{"compound": "tetragonal Zr-V-Mn compound ZrV2Mn3", "space_group": "P4/mmm", "method": "r²SCAN", "permittivity at 633 nm (ε1)": 5.5, "permittivity at 633 nm (ε2)": 20}